Calculated properties

monoclinic HfO2 (space group P2_1/c), Cu–La defect pair (Cu_i–La_Hf), charge -1, spin 1/2, about C1 symmetry, nucleus: Hf with 7 O at 2.03 to 2.29 Å, 4.31 Å from the atom with the most spin by DD-PBE0 on HSE06 geometries (remark: this charge is never the stable one) => net unpaired spin inside the atomic Voronoi polyhedron 0.019 electrons
alpha-quartz O2Si, vacancy–S defect pair (VO–SO), charge +1, spin 1/2, about C1 symmetry, nucleus: Si with 3 O at 1.61 to 1.62 Å and 1 S at 2.10 Å, 3.45 Å from the atom with the most spin by DD-PBE0 on HSE06 geometries (remark: this charge is never the stable one) => net unpaired spin inside the atomic Voronoi polyhedron 0.017 electrons
4H-CSi, substitutional Se on the C site (SeC), 4H polytype, charge +1, spin 1/2, on the hexagonal site of C, about Cs symmetry, nucleus: Se with 4 Si at 2.24 to 2.35 Å, part of the defect, 2.35 Å from the atom with the most spin by PBEsol on HSE06 geometries => net unpaired spin inside the atomic Voronoi polyhedron 0.021 electrons
zinc-blende GaP (space group F-43m), Mg on Ga's site next to Zn on Ga's site, charge -1, spin 1/2, about Cs symmetry, nucleus: P with 3 Ga at 2.33 to 2.35 Å and 1 Mg at 2.48 Å, 4.05 Å from the atom with the most spin by DD-PBE0 on HSE06 geometries (remark: probably depends on the cell's size) => net unpaired spin inside the atomic Voronoi polyhedron 0.049 electrons
α-Ge, N–C defect pair (NGe–CGe), at the measured lattice, charge 0, spin 1/2, about C3v symmetry, nucleus: Ge with 4 Ge at 2.44 to 2.45 Å, 6.4 Å from the atom with the most spin, mean of 3 alike by HSE06 => net unpaired spin inside the atomic Voronoi polyhedron 0.007 electrons, s-orbital spin population in the atom's PAW sphere 0.001 electrons, net p-electron spin within the atom's projector augmented-wave sphere 0.004 electrons
wurtzite AlN (space group P63mc), Mn on Al's site, charge +1, spin 3/2, about Cs symmetry, nucleus: Mn with 4 N at 1.87 to 1.90 Å, part of the defect and with the most spin by r2SCAN on HSE06 geometries => net unpaired spin inside the atomic Voronoi polyhedron 2.844 electrons
HfO4Zr (space group Pc), W–N defect pair (WHf–NO), polar orthorhombic phase, Hf and Zr in alternate (001) planes, charge 0, spin 1/2, on the O site with 2 Hf and 1 Zr at a mean 2.11 Å, about C1 symmetry, nucleus: W with 1 N at 1.77 Å and 5 O at 1.99 to 2.30 Å, part of the defect and with the most spin by PBEsol on HSE06 geometries => net unpaired spin inside the atomic Voronoi polyhedron 0.704 electrons
wurtzite ZnO (space group P63mc), Cu on Zn's site next to Ga on Zn's site, charge +1, spin 1/2, about C1 symmetry, nucleus: Cu with 4 O at 1.91 to 2.20 Å, part of the defect and with the most spin by HSE06 => net unpaired spin inside the atomic Voronoi polyhedron 0.792 electrons, s-orbital spin population in the atom's PAW sphere 0.006 electrons, net p-electron spin within the atom's projector augmented-wave sphere 0.009 electrons, integrated d spin density inside the atomic PAW sphere 0.765 electrons
β-N4Si3 (space group P6_3/m), substitutional Tc on the Si site (TcSi), charge +1, spin 1, about Cs symmetry, nucleus: Si with 4 N at 1.71 to 1.75 Å, 2.95 Å from the atom with the most spin by PBEsol on HSE06 geometries => net unpaired spin inside the atomic Voronoi polyhedron 0.011 electrons
zincblende GeSi (space group F-43m), substitutional Mn on the Si site (MnSi), an ordered alloy, charge 0, spin 3/2, about C3v symmetry, nucleus: Si with 4 Ge at 2.37 to 2.40 Å, 4.01 Å from the atom with the most spin, mean of 3 alike by DD-PBE0 on HSE06 geometries (remark: may be spin-contaminated; sensitive to the k-mesh) => net unpaired spin inside the atomic Voronoi polyhedron 0.010 electrons
Si-I, C–Bi defect pair (CSi–BiSi), charge 0, spin 1/2, about C3v symmetry, nucleus: C with 3 Si at 1.93 Å and 1 Bi at 2.60 Å, part of the defect and with the most spin by r2SCAN on HSE06 geometries => net unpaired spin inside the atomic Voronoi polyhedron 0.296 electrons
rutile O2Ti (space group P4_2/mnm), substitutional Rh on the Ti site (RhTi), charge +1, spin 1, about Cs symmetry, nucleus: Ti with 6 O at 1.82 to 2.16 Å, 3.66 Å from the atom with the most spin, mean of 2 alike by DD-PBE0 on HSE06 geometries => net unpaired spin inside the atomic Voronoi polyhedron -0.003 electrons
cubic InP (space group F-43m), H–O defect pair (H_i–O_P), charge +1, spin 1/2, about C3v symmetry, nucleus: P with 4 In at 2.55 to 2.59 Å, 4.11 Å from the atom with the most spin, mean of 6 alike by HSE06 (remark: this charge is never the stable one) => net unpaired spin inside the atomic Voronoi polyhedron 0.009 electrons, net p-electron spin within the atom's projector augmented-wave sphere 0.004 electrons
monoclinic ZrO2 (space group P21/c), N on O's site next to Si on Zr's site, charge +2, spin 1/2, on the O site with 3 Zr at a mean 2.09 Å, about C1 symmetry, nucleus: Si with 4 O at 1.71 to 1.79 Å and 1 N at 1.84 Å, part of the defect, 1.84 Å from the atom with the most spin by PBEsol on HSE06 geometries => net unpaired spin inside the atomic Voronoi polyhedron 0.000 electrons
rutile GeO2, N–N defect pair (NO–NO), charge +1, spin 1/2, about C1 symmetry, nucleus: Ge with 5 O at 1.87 to 1.89 Å and 1 N at 2.08 Å, 3.11 Å from the atom with the most spin by PBEsol on HSE06 geometries (remark: this charge is never the stable one) => net unpaired spin inside the atomic Voronoi polyhedron 0.025 electrons
A-La2O3, substitutional Ge on the La site (GeLa), charge -2, spin 1/2, about C1 symmetry, nucleus: La with 7 O at 2.34 to 2.88 Å and 1 Ge at 3.25 Å, 3.25 Å from the atom with the most spin by PBEsol on HSE06 geometries (remark: this charge is never the stable one) => net unpaired spin inside the atomic Voronoi polyhedron 0.020 electrons